First-principles data

Formula  Space group  System  Method  Remark  Result  lab value
spinel ZnGa$_{2}$O$_{4}$  -  -  WC  doubtful: it includes the strain energy of another functional's geometry  E$_{form}$ -1.90 eV atom⁻¹  -
SnSi$_{2}$Ge$_{3}$  C222, #21  +1% biaxial strain in the (001) plane  GGA-PBEsol  -  calculated lowest direct band-gap energy E$_{dir}$ 0.269 eV  -
hexagonal Li3P  P63/mmc  +1% biaxial strain in the (11-20) plane, other dimensions held  GGA-PBE  -  strain energy 0.905 meV/atom; average of the two in-plane principal stresses (tension taken as positive) 1.001 GPa  -
TiRe$_{3}$S$_{4}$Te$_{4}$  R3m, #160  -  PET-MAD-S 1.6 (machine-learned potential)  -  cell volume per atom 21.9 Å3/atom  -
ordered PbZr$_{0.5}$Ti$_{0.5}$O$_{3}$  Pmm2, #25  started as Pm  SevenNet-l3i5+D3(BJ) (machine-learned potential)  -  total energy with respect to the Pmm2 structure 0.00 meV/atom  -
AlGa2P3O12  C2  -  GGA-PBE  -  length of lattice vector a 8.717 Å; cell length b 5.023 Å; c 11.21 Å; theoretical density 3.055 g/cc; average nearest-neighbor distance 1.588 Å; ∠(a, c) of the conventional cell 90.65 degrees  -
HfZr$_{2}$N$_{3}$  I4/mmm, #139  -0.8% uniaxial strain along [001]  GGA-PBEsol  -  average DOS within approximately ±0.2 eV of the Fermi level 0.304 states/eV per atom; strain energy 1.444 meV/atom; σ$_{uniaxial}$ (tensile > 0) -4.663 GPa  -
ordered Hf$_{0.5}$Zr$_{0.25}$Ti$_{0.25}$O$_{2}$  Pm, #6  +1.5% biaxial strain in the (001) plane  GGA-PBEsol  -  largest Hf–ligand distance in the first coordination shell 2.341 Å; relative change in the (001) interplanar spacing -1.724 %  -
RuCoPtCu  P4mm, #99  -  SevenNet-0 (machine-learned potential)  -  G$_{VRH}$ 52.65 GPa; modulus of elasticity (Hill average) 146.3 GPa; elastic stiffness c11 346.4 GPa; elastic stiffness c12 140.3 GPa; elastic stiffness c13 190.5 GPa; elastic stiffness c33 257.0 GPa  -
SrSn$_{2}$O$_{3}$  P2$_{1}$/m, #11  -  GGA-PBEsol  -  average nearest-neighbor distance at the 4-coordinate Sr site 2.454 Å  -
ordered Cd$_{0.5}$Zn$_{0.5}$Se$_{0.5}$Te$_{0.5}$  R3m, #160  -2.4% biaxial strain in the (10-10) plane  Stillinger-Weber (force field)  -  strain energy 10.69 meV/atom; average of the two in-plane principal stresses (tension taken as positive) -2.603 GPa  -
RuBiFe$_{2}$O$_{6}$  R3, #146  -  MACE-MPA-0 (machine-learned potential)  -  elastic stiffness c44 33.61 GPa; VRH Poisson's ratio 0.354; polycrystalline P-wave velocity 4.768 km s⁻¹; polycrystalline transverse sound velocity 2.267 km s⁻¹; elastic-constant Debye temperature T$_{D}$ 328.4 K  -
WSe3  P-1  -  GGA-PBEsol  -  lowest ω$_{opt}$(Γ) (< 0 if imaginary) 34.76 cm⁻¹  -
Mo$_{3}$VS$_{2}$Te$_{6}$  Pmm2, #25  -  rev-vdW-DF2  -  length of lattice vector a 3.452 Å; cell length b 13.80 Å; c 5.969 Å; theoretical density 6.822 g/cc; average nearest-neighbor distance 2.603 Å; shortest center-to-vertex distance in the Te coordination polyhedron 2.653 Å  -
BiCuSeO  P4/nmm, #129  -  DFT-LDA  -  calculated band gap 0.17 eV  band gap = 0.8 eV (ZrSiCuAs type, indirect)
wurtzite CdSe  -  +1% uniaxial strain along [0001]  PBEsol+D3(BJ)  -  lowest ω$_{opt}$(Γ) (< 0 if imaginary) 22.70 cm⁻¹  -